cobalt (Fm-3m, #225), Mn_Co + C_i defect complex, 108-site supercell, 1.95 Å separation, 4 shared host neighbours, C coordinated by 5 Co, antiparallel moments; r²SCAN (remark: not checked against measurements; r2SCAN overstates cobalt's moment); binding energy E_b (positive values indicate an attractive interaction): 0.237 eV
Mo (Im-3m), Ta-C pair (Ta on Mo's site and interstitial C), 108-site supercell, 2.22 Å apart, sharing 4 host neighbours, C beside 5 Mo; r²SCAN (remark: not checked against measurements); binding energy E_b (positive values indicate an attractive interaction): 0.163 eV